Simulation summary

r2SCAN+rVV10 predicts that one H2O molecule on free-standing monolayer h-BN with a triangular 16-atom hole (ten B and six N) whose 12 rim atoms are replaced by O (the relaxed defect's two sides differ, and one is called the upper, in its well within the opening) has a height of its centre of mass above the sheet's mid-plane of 1.34 Å, a lateral distance of the center of mass from the defect center of 2.15 Å, an angle between the line from the molecule's O to the mean of its H and the normal that points away from the sheet of 169 degrees, a net Bader charge on the molecule of -0.02 e, a minimum distance between H of the molecule and O of the sheet of 2.10 Å and a maximum O-H bond length of the molecule of 0.967 Å.